## ClCsO6Ti (space group P312), under biaxial strain of +2.4% in the (0001) plane, other dimensions fixed
DFT-r2SCAN results
average nearest-neighbor distance ⟨dNN⟩: 1.876 Å
min. Cl–1NN distance: 1.690 Å
longest Cl bond length in the first coordination shell: 1.690 Å

## Bi2MgO6 (space group P42/mnm), under biaxial strain of +1% in the (001) plane, other dimensions fixed
DFT-r2SCAN results
average nearest-neighbor distance ⟨dNN⟩: 2.101 Å
min. O–1NN distance: 2.097 Å
longest O bond length in the first coordination shell: 2.125 Å

## BeS (space group F-43m), in the BeSe lattice
DFT-r2SCAN results
average nearest-neighbor distance ⟨dNN⟩: 2.235 Å
S-site bond length averaged over the 4 nearest neighbours: 2.235 Å

## Cu3GeLa2 (space group Pmm2), in the La2Zn3Ge lattice
DFT-r2SCAN results
average nearest-neighbor distance ⟨dNN⟩: 2.767 Å
Cu-site bond length averaged over the 3 nearest neighbours: 2.533 Å

## AlGa4Sb5 (space group Imm2), shear strain of +2.25% between the [001] and [010] directions
DFT-r2SCAN results
average nearest-neighbor distance ⟨dNN⟩: 2.647 Å
min. Sb–1NN distance: 2.642 Å
longest Sb bond length in the first coordination shell: 2.686 Å

## B4VZr (space group P6/mmm), in the TaVB4 lattice
DFT-r2SCAN results
average nearest-neighbor distance ⟨dNN⟩: 1.961 Å
Zr-site bond length averaged over the 12 nearest neighbours: 2.463 Å

## In2NSb (space group P3m1), in the In2NAs lattice
DFT-r2SCAN results
average nearest-neighbor distance ⟨dNN⟩: 2.318 Å
Sb-site bond length averaged over the 4 nearest neighbours: 2.666 Å

## AgPb2S4Y (space group P2/m), in the YAgSn2S4 lattice
DFT-r2SCAN results
average nearest-neighbor distance ⟨dNN⟩: 2.794 Å
Pb-site bond length averaged over the 6 nearest neighbours: 2.939 Å

## AsLiZn (space group F-43m), in the LiZnP lattice
DFT-r2SCAN results
average nearest-neighbor distance ⟨dNN⟩: 2.469 Å
As-site bond length averaged over the 8 nearest neighbours: 2.469 Å

## COSe (space group R3m), in the COS lattice
HSE06+D3 results
average nearest-neighbor distance ⟨dNN⟩: 1.339 Å
mean first-shell distance ⟨R⟩ for the Se site: 1.700 Å

## β-BaHfO8P2, under biaxial strain of +1.5% in the (0001) plane, other dimensions fixed
DFT-r2SCAN results
average nearest-neighbor distance ⟨dNN⟩: 1.698 Å
min. P–1NN distance: 1.505 Å
longest P bond length in the first coordination shell: 1.550 Å

## S5Se3Sn3Ti (space group R3m), in the ZrSn3S5Se3 lattice
DFT-HSE06 results
average nearest-neighbor distance ⟨dNN⟩: 2.545 Å
Ti-site bond length averaged over the 6 nearest neighbours: 2.553 Å

## AgInSe (space group Cmcm), in the KInSe lattice
DFT-PBEsol results
average nearest-neighbor distance ⟨dNN⟩: 2.677 Å
Ag-site bond length averaged over the 14 nearest neighbours: 3.643 Å

## HfPdRhZn (space group I-4m2), in the HfRhNiZn lattice
DFT-r2SCAN results
average nearest-neighbor distance ⟨dNN⟩: 2.678 Å
Pd-site bond length averaged over the 12 nearest neighbours: 2.744 Å

## Al4CuSi (space group R-3m), in the PtAl4Si lattice
DFT-r2SCAN results
average nearest-neighbor distance ⟨dNN⟩: 2.503 Å
Cu-site bond length averaged over the 8 nearest neighbours: 2.515 Å

## Al2GaPSb2 (space group P3m1), in the GaAl2PAs2 lattice
DFT-PBEsol results
average nearest-neighbor distance ⟨dNN⟩: 2.385 Å
Sb-site bond length averaged over the 4 nearest neighbours: 2.487 Å

## ZrSe3 (space group P21/m), +2% uniaxial strain along [010], other dimensions held
r2SCAN+D3(BJ) results
average nearest-neighbor distance ⟨dNN⟩: 2.545 Å
min. Se–1NN distance: 2.343 Å
longest Se bond length in the first coordination shell: 2.888 Å

## trigonal AgC2N3, +3% uniaxial deformation along [1-100], cell otherwise fixed
DFT-r2SCAN results
average nearest-neighbor distance ⟨dNN⟩: 1.334 Å
min. N–1NN distance: 1.167 Å
longest N bond length in the first coordination shell: 1.283 Å

## AlAs3In2 (space group Cm), in the In2AlSb3 lattice
DFT-PBEsol results
average nearest-neighbor distance ⟨dNN⟩: 2.615 Å
mean first-shell distance ⟨R⟩ for the As site: 3.141 Å

## S2Se4V3 (space group P-3m1), in the Sn3S2Se4 lattice
r2SCAN+D3(BJ) results
average nearest-neighbor distance ⟨dNN⟩: 2.514 Å
V-site bond length averaged over the 6 nearest neighbours: 2.540 Å

## Al4FeTi3 (space group P4/mmm), in the Mn3FeAl4 lattice
DFT-PBEsol results
average nearest-neighbor distance ⟨dNN⟩: 2.485 Å
Ti-site bond length averaged over the 14 nearest neighbours: 2.723 Å

## BaCaCu4Si4 (space group Cmmm), in the BaCaAu4Si4 lattice
DFT-r2SCAN results
average nearest-neighbor distance ⟨dNN⟩: 2.682 Å
Cu-site bond length averaged over the 4 nearest neighbours: 2.558 Å

## HfPtRuSb2Ti (space group Cc), +2.4% uniaxial deformation along [010], cell otherwise fixed
DFT-r2SCAN results
average nearest-neighbor distance ⟨dNN⟩: 2.670 Å
min. Ti–1NN distance: 2.634 Å
longest Ti bond length in the first coordination shell: 3.262 Å

## Ge2Na2O5 (space group C2/m), in the Na2Ti2O5 lattice
DFT-r2SCAN results
average nearest-neighbor distance ⟨dNN⟩: 1.884 Å
Ge-site bond length averaged over the 5 nearest neighbours: 1.899 Å